Simulation summary

formula & space group & method & Voigt-Reuss-Hill Poisson ratio ν_VRH & longitudinal sound speed in the polycrystalline material [km s⁻¹] & transverse sound velocity vt of the polycrystalline aggregate [km s⁻¹] & θD from elastic constants [K] \\
\hline
Nb₃W₅ & Im3̄m, #229 & DFT-LDA & 0.315 & 5.281 & 2.743 & 363.5 \\